BiCN2F (space group Cmcm) by M05-2X -> calculated band gap 5.00 eV
Ag2In2GaSn3 (space group C222), +1% biaxial strain in the (100) plane by HSEsol (remark: doubtful: it relaxed to a cell whose proportions differ from the given one's by over 8%) -> calculated band gap 0.00 eV
Ir3Fe (space group #63) by HSE06 -> calculated band gap 0.00 eV
Zr2Au4Cd3 (space group C2/m) by HSE06 -> calculated band gap 0.00 eV
Mg3Pt4Ga (space group #123) by rMS-RPBEl -> calculated band gap 0.00 eV
Cr2HfVN4 (space group #160) by r2SCAN-L (remark: doubtful) -> calculated band gap 0.00 eV
BiSF (space group P63mc) by LDA (VWN) -> calculated band gap 1.59 eV
Sn3ZrSSe7 (space group #8) by HSE06 -> calculated band gap 0.59 eV